{"formula": "corundum (aluminum oxide)", "case": "nearest-neighbor Zn_Al–Y_Al pair, in its lowest form at each charge", "xc": "DD-r2SCAN", "remark": "not checked against measurements", "relaxation volume (charge +1, Fermi level at the valence band top) [Å³]": 19.5, "relaxation volume (charge +1, Fermi level at the conduction band bottom) [Å³]": 27.6}
{"formula": "zinc-blende silicon carbide", "case": "nearest-neighbor Al_Si–Al_Si pair, in its lowest form at each charge", "xc": "hybrid DFT (HSE06)", "remark": "not checked against measurements", "relaxation volume (charge -1, Fermi level at the valence band top) [Å³]": 7.5, "relaxation volume (charge -1, Fermi level at the conduction band bottom) [Å³]": 7.9, "slope of the formation energy with tensile biaxial strain in the (001) plane (charge -1, Fermi level at the valence band top, minimum over orientations) [meV/%]": -171, "slope of the formation energy with tensile biaxial strain in the (001) plane (charge -1, Fermi level at the valence band top, maximum over orientations) [meV/%]": -89, "slope of the formation energy with tensile strain under uniaxial stress along [110] (charge -1, Fermi level at the valence band top, minimum over orientations) [meV/%]": -95, "slope of the formation energy with tensile strain under uniaxial stress along [110] (charge -1, Fermi level at the valence band top, maximum over orientations) [meV/%]": 1}